First-principles data

PBEsol (partly with r2SCAN force constants) + T-matrix and Boltzmann transport run on bixbyite indium sesquioxide, Na atom occupying an In lattice site, In position of site symmetry C2, charge state 0, defect density 1E20/cm³ (remark: the same calculation in r2SCAN missed its lab check) finished: reduction of the lattice thermal conductivity at 300 K = 20 %, added thermal resistivity at 300 K = 20 m K/kW
rev-vdW-DF2 run on SiH2OH(ads) on Mo5Si3(110) with Si termination finished: shortest bond from adsorbate Si to surface Mo = 2.47 Å, shortest bond from adsorbate H to surface Mo = 1.81 Å, O-H bond length within the adsorbate = 0.97 Å, O-Si bond length within the adsorbate = 1.66 Å, longest Si-H bond length within the adsorbate = 1.66 Å
r2SCAN run on Ni5Al3 in Cmmm, Ni self-interstitial, in the setting with a < b (remark: this method missed its lab check on diffusion in compounds) finished: activation energy of diffusion, formation plus migration (along c, stoichiometric crystal at 300 °C) = 4.26 eV
LAK on r2SCAN geometries run on a-In–Ga–Zn–O with cation ratio In:Ga:Zn = 2:2:1, O atom (bonded to 3 Ga; 3.88 Å from the defect) at interstitial H (charge +1; as a hydroxyl; nearest metals Ga at 2.4 Å, Ga at 2.4 Å, In at 2.9 Å, In at 3.1 Å and Ga at 3.1 Å) (remark: such values missed their lab check; a learned potential made the glass) finished: quadrupole coupling C_Q of ¹⁷O = 5.54 MHz
rev-vdW-DF2 run on BuSH adsorbed on Ru(0001), with a quarter layer of O in hcp hollows (2×2), adsorbed without dissociation, 0.99/nm² (remark: not checked against measurements) finished: adsorption energy (negative if bound) = -1.70 eV
r2SCAN + harmonic transition-state theory run on vacant O site near the boundary between non-crystalline HfO2 and non-crystalline Al2O3, 5.0 Å into the amorphous Al2O3 from interface 1, total charge +2, reaction: H in the O vacancy + H on a nearby anion → the vacancy + H2 (remark: one path at one site in one model; only H's modes are counted, with one too many at the saddle; no tunnelling; not checked against measurements) finished: kinetic isotope effect on the forward rate, hydrogen over deuterium (at 125 °C) = 1.3, kinetic isotope effect on the forward rate, hydrogen over deuterium (at 400 °C) = 1.1, kinetic isotope effect on the reverse rate, hydrogen over deuterium (at 125 °C) = 1.8, kinetic isotope effect on the reverse rate, hydrogen over deuterium (at 400 °C) = 1.4
ωB97M-V//ωB97X-D3(BJ) run on the gas-phase dissociative electron attachment e⁻ + BFI → BF + I⁻ (remark: not checked against measurements) finished: thermochemical threshold energy at 0 K = -1.84 eV
r2SCAN run on amorphous InGaZnO4 (cooled at 270 K/ps), O atom (bonded to 3 In and 1 Zn; 3.52 Å from the defect) at interstitial H (charge +1; as a hydroxyl; nearest metals Zn at 2.2 Å, Ga at 2.4 Å, Zn at 2.6 Å, Zn at 2.7 Å and In at 2.7 Å) (remark: such values missed their lab check; a learned potential made the glass) finished: quadrupole coupling C_Q of ¹⁷O = -1.81 MHz, field-gradient asymmetry η = 0.62
r2SCAN on HSE06 geometries run on beta-Ga2O3 in C2/m, C on O's site next to N on O's site, charge 0, spin 1/2, on the O site with 3 Ga at a mean 1.87 Å and the O site with 3 Ga at a mean 1.87 Å, about Cs symmetry, nucleus: Ga with 4 O at 1.84 to 1.87 Å, 4.75 Å from the atom with the most spin, mean of 2 alike (remark: this charge is never the stable one; the isotropic part lacks core polarization; in a test radical the isotropic part was over 25% off the all-electron value) finished: isotropic ⁶⁹Ga hyperfine coupling a = 15.7 MHz, axial ⁶⁹Ga hyperfine coupling b (A∥ = a + 2b) = 1.62 MHz
HSE06 ΔSCF on r2SCAN+rVV10 geometries run on amorphous SiO2 with 4.1 OH per nm², C atom (in C3H6O; bonded to 3 H and C; C-C 1.51 Å) of reacted acetone (inserted into a surface Si-O bond), coverage 0.69 per nm² (remark: not checked against measurements; one small patch, and a learned potential made the glass; the surface is metastable, as it has a lower form; other products may be lower) finished: core-level C 1s binding-energy shift (relative to C bonded to 3 H and C in gaseous acetone) = -0.71 eV
optB88-vdW//rev-vdW-DF2 run on CH3 adlayer on the Si-terminated NbSi2 (10-12) facet, simulation cell of 1.53 nm² in the surface plane (remark: not checked against measurements; the surface itself rearranges; at best metastable in rev-vdW-DF2; may be far too high, as forms that rebuild the surface were set aside) finished: mean adsorption energy per adsorbate (negative if bound) (11.1 per nm²) = -1.79 eV, mean adsorption energy per adsorbate (negative if bound) (11.7 per nm²) = -1.66 eV
transition-state theory on optB88-vdW//r2SCAN+rVV10 run on a-HfO2 with an OH site density of 6.7 sites/nm², reaction O-H* + Hf(MeCp)2Me2 → O-Hf(MeCp)Me2* + MeCpH (Hf(MeCp)2Me2 = dimethylbis(methylcyclopentadienyl)hafnium) at a full inhibitor layer of aniline (bound by aniline + OH* → C6H6N* + H2O; 4.2 per nm²), at a gas pressure of 10 Pa, in a 1.19 nm² simulation cell (remark: not checked against measurements; crowded by its periodic images; from a constrained structure, not a true saddle; one patch of a glass that a learned potential made; with estimated vibrations) finished: log10 of the rate constant of the reaction from the adsorbed state in s⁻¹ (250 °C) = -51.0
r2SCAN run on ZnO (P63mc) with Al on 6.25% of the Zn sites (2.6×10²¹ cm⁻³), periodic array of neutral dopants, at the undoped r2SCAN lattice, no spin-orbit coupling (remark: not checked against measurements) finished: number of free electrons per dopant = 1
r2SCAN-D4//ωB97X-D3(BJ) run on gas-phase reaction e + C3F6 → CF3CFCF + F⁺ + 2e, parent molecule: hexafluoropropene finished: thermochemical threshold energy at 0 K = 22.82 eV
r2SCAN run on polar Pca2₁ phase of Hf0.5Zr0.5O2 with 12.5 cat.% In and 12.5 cat.% Nb, stress-free, one Hf12Zr12In4Nb4O64 SQS, monodomain, 1 = long axis, 3 = polarization direction with fluorite as the nonpolar reference (remark: not checked against measurements) finished: elastic constant C11 = 279 GPa, elastic constant C22 = 371 GPa, elastic constant C33 = 366 GPa, elastic constant C23 = 121 GPa, elastic constant C13 = 74 GPa, elastic constant C12 = 107 GPa
DD-RSH-CAM run on magnesium monoxide (MgO) in Fm-3m, Co atom occupying a Mg lattice site (remark: less sure for a partly filled d or f shell; the host's gap may be too wide; this method missed its lab check) finished: transition level above valence band (+1/0) = 2.96 eV, transition level below conduction band (+1/0) = 5.57 eV, transition level above valence band (0/-1) = 7.57 eV, transition level below conduction band (0/-1) = 0.96 eV
LAK ΔSCF on r2SCAN geometries run on amorphous SiO2 between Ru(0001) electrodes with 1.1 more O per nm², Ru atom (bonded to 12 Ru at 2.63 to 2.72 Å; 4.2 Å into the electrode from the electrode's outer plane) in a stack (remark: atoms' shifts narrowly missed their lab check; one small model of the interface) finished: difference of the Ru 3d binding energy from that of gaseous RuO4 (the solid's counted from the Fermi level, and the gas's from the vacuum level) = -15.21 eV, core-level Ru 3d binding-energy shift (relative to the mean line inside the electrode) = 0.01 eV
r2SCAN+rVV10 run on P42/nmc-phase Hf0.5Zr0.5O2 whose cation sites are 6.25% La and whose O sites are 1.56% vacant, the vacancies compensating the dopant, polar-phase (001) in-plane lattice, ε∥ = -2%, this phase in its lowest-energy epitaxial orientation, single quasirandom Hf15Zr15La2O63 supercell finished: effective coordination number of La = 7.2, mean bond length of La = 2.404 Å, effective coordination number of Hf = 6.5, mean bond length of Hf = 2.119 Å, effective coordination number of Zr = 6.9, mean bond length of Zr = 2.151 Å
r2SCAN run on fcc-Cu(111)/CrB-structured HfAl(001) heterointerface, bottom layer named first, 19:6 surface-cell coincidence, residual strain ≤ 1.7%, close-packed rows at 10° to those of the preceding crystal (remark: an idealized interface) finished: interlayer spacing (between the lower Cu and the upper HfAl) = 2.20 Å, shortest Cu-Al distance (between the lower Cu and the upper HfAl) = 2.37 Å, shortest Cu-Hf distance (between the lower Cu and the upper HfAl) = 2.56 Å
r2SCAN-D4//PBE0-D3(BJ) run on the gas-phase reaction SiHMe3 → SiMe3 + H finished: bond dissociation enthalpy at 298 K = 375.7 kJ/mol
DD-r2SCAN run on w-aluminium nitride, Ge atom occupying a N lattice site, spin magnetic moments of 2 and 1 μB in charge states +1 and 0, respectively (remark: such values missed their lab check) finished: relaxation energy (charge +1, from the geometry of charge 0) = 0.78 eV, Huang Rhys factor (charge +1, from the geometry of charge 0) = 16, effective phonon energy (charge +1, along the +1/0 configuration coordinate) = 41 meV, relaxation energy (charge 0, from the geometry of charge +1) = 0.85 eV, Huang Rhys factor (charge 0, from the geometry of charge +1) = 16, effective phonon energy (charge 0, along the +1/0 configuration coordinate) = 47 meV
optB88-vdW//rev-vdW-DF2 run on dissociation step *CHCHC(O)CHCHCCH → *CHCHC(O)CHCHC + *CH on the (110) facet of Mo (remark: not checked against measurements) finished: reaction energy (each species adsorbed separately) = -0.51 eV
LAK on r2SCAN geometries run on a-In–Ga–Zn–O with cation ratio In:Ga:Zn = 2:1:1, Ga atom (bonded to 4 O at 1.82 to 1.97 Å), pristine, quenched model 7 (remark: such values missed their lab check; a learned potential made the glass; the sign means little, as η is near 1) finished: quadrupole coupling C_Q of ⁷¹Ga = -21.1 MHz
LAK on r2SCAN geometries run on a-In–Ga–Zn–O with cation ratio In:Ga:Zn = 10:1:1, O atom (bonded to 4 In at 2.10 to 2.36 Å), pristine, quenched model 3 (remark: such values missed their lab check; a learned potential made the glass) finished: quadrupole coupling C_Q of ¹⁷O = -2.07 MHz
ωB97M-V//ωB97X-D3(BJ) run on the gas-phase dissociative electron attachment e⁻ + CH3C≡CH → CH3CC⁻ + H, parent molecule: propyne (remark: not checked against measurements) finished: thermochemical threshold energy at 0 K = 2.93 eV
RPBE on rescaled r2SCAN geometries run on ZrN in Fm-3m, free-standing 1.83 nm thick (100) film, 8 atomic layers, 300 K, current along [011] (remark: not checked against measurements) finished: ballistic conductance per width = 23.8 G₀/nm, ballistic conductance per cross-sectional area = 1.00 ×10¹⁵ S/m², ratio to the bulk's ballistic conductance per area = 0.899, ratio to the bulk's conductivity (at the same constant relaxation time) = 0.827
PW6B95-D3(BJ)//ωB97X-D3(BJ) run on gas-phase ligand-exchange reaction Al(C2H5)3 + Si2H6 → AlH(C2H5)2 + CH3CH2SiH2SiH3 (remark: not checked against measurements) finished: reaction enthalpy at 298 K = -2.4 kJ/mol
LAK on r2SCAN geometries run on amorphous oxide of Ga and Zn in the atomic ratio 5:1, O atom (bonded to 3 Ga; 3.48 Å from the defect) at an O vacancy holding two H (charge +2; as one H on metal and a hydroxyl; the missing O was bonded to 3 Ga; nearest metals Ga at 1.8 Å, Ga at 1.9 Å, Ga at 2.2 Å, Ga at 3.4 Å and Ga at 3.7 Å) (remark: such values missed their lab check; a learned potential made the glass) finished: quadrupole coupling C_Q of ¹⁷O = 3.33 MHz
LDA on r2SCAN+rVV10 geometries run on freestanding (010) film of orthorhombic TiO2 (brookite, space group Pbca) with a thickness of 6 cation layers, Miller indices referred to a 9.2 × 5.4 × 5.1 Å cell, clean surface (remark: not checked against measurements) finished: surface energy (mean of both faces) = 1.19 J/m2, magnitude of the difference between its faces' vacuum levels = 0.00 eV
r2SCAN+rVV10 run on clean (110) facet of W, reaction OctSH → C8H17S* + H* (OctSH = 1-octanethiol), lateral cell area: 1.48 nm² (remark: crowded by its periodic images) finished: S-H distance at the transition state (a bond that the reaction breaks) = 1.43 Å, lower bound on the transition state's imaginary frequency = 72 cm-1
LAK on r2SCAN geometries run on a-In–Ga–Zn–O with cation ratio In:Ga:Zn = 1:2:1, O atom (bonded to 2 In, 1 Ga and 1 Zn; 3.25 Å from the defect) at interstitial H (charge -1; as a hydroxyl; nearest metals Ga at 2.5 Å, Ga at 2.6 Å, Ga at 2.6 Å, In at 2.7 Å and Ga at 3.4 Å) (remark: such values missed their lab check; a learned potential made the glass; metals trap two of the electrons, and in HSE06 such forms are almost never as stable as charge +1; includes a lasting rearrangement of the glass) finished: quadrupole coupling C_Q of ¹⁷O = -1.92 MHz
RPBE//rev-vdW-DF2 run on O-transfer step from adsorbed CH3O to the Co(0001) surface, CH3O* → CH3* + O* finished: activation barrier from the adsorbed reactant = 1.46 eV